First-principles data

[r²SCAN+rVV10] TiN(111), with a full layer of NH in the places of the next N, surface N atom (bonded to H and 3 Ti, and to Hf of the adsorbate; donating an H bond to Br; 0.1 Å above the adsorbate-free surface's top heavy atom; one of 3 alike) beside intact adsorbed HfBr4, coverage 1.08 per nm² (remark: an idealized termination): nitrogen–hydrogen bond length = 1.03 Å, smallest bonded N–Ti distance = 2.05 Å, longest N–Ti bond length = 2.17 Å, N–Hf(ads) bond length = 2.37 Å, H···Br distance as donor D in D–H···Br = 2.37 Å
[r²SCAN+rVV10] clean monoclinic ZrO2(-111) slab, N atom (bonded to H and 2 C, and to Zr of the surface) of intact adsorbed HNMe2, coverage 0.75 per nm²: nitrogen–hydrogen bond length = 1.02 Å, nitrogen–carbon bond length = 1.47 Å, N–Zr bond length to the surface = 2.40 Å, height h above the top non-H atom of the adsorbate-free slab = 1.2 Å
[r²SCAN+rVV10] amorphous Si3N4 terminated with 4.3 F and 4.3 NH per nm², N atom (bonded to H and 2 C, and to Si of the surface; donating an H bond to N) of intact adsorbed HNMe2, coverage 0.86 per nm² (remark: one small patch, and a learned potential made the glass; the surface is metastable, as it has a lower form): nitrogen–hydrogen bond length = 1.03 Å, nitrogen–carbon bond length = 1.48 Å, N–Si bond length to the surface = 2.05 Å, H···N distance as donor D in D–H···N = 2.04 Å, height h above the top non-H atom of the adsorbate-free slab = 0.1 Å
[r²SCAN+rVV10] bare (100)-oriented germanium surface with asymmetric dimers in a primitive (2×2) pattern, N atom (bonded to H and 2 C, and to Ge of the surface) of intact adsorbed HNMe2, coverage 0.78 per nm²: nitrogen–hydrogen bond length = 1.02 Å, nitrogen–carbon bond length = 1.48 Å, N–Ge bond length to the surface = 2.09 Å, height h above the top non-H atom of the adsorbate-free slab = 1.3 Å
[r²SCAN+rVV10] Ir(111)-(2×2)-O (θ = 1/4, fcc sites), N atom (bonded to H and 2 C, and to Ir of the surface; donating an H bond to O) of intact adsorbed HNEt2, coverage 0.98 per nm²: nitrogen–hydrogen bond length = 1.02 Å, nitrogen–carbon bond length = 1.49 Å, N–Ir bond length to the surface = 2.23 Å, H···O distance as donor D in D–H···O = 2.01 Å, height h above the top non-H atom of the adsorbate-free slab = 1.1 Å
[r²SCAN+rVV10] fluorinated m-HfO2(-111) at a coverage of 18.3 F atoms nm⁻², N atom (bonded to H, C and Si; one of 2 alike) of intact adsorbed SiH2(NHtBu)2, coverage 0.76 per nm² (remark: the surface is metastable, as it has a lower form; a bond of the surface opens): nitrogen–hydrogen bond length = 1.01 Å, nitrogen–carbon bond length = 1.49 Å, nitrogen–silicon bond length = 1.70 Å, height h above the top non-H atom of the adsorbate-free slab = 1.4 Å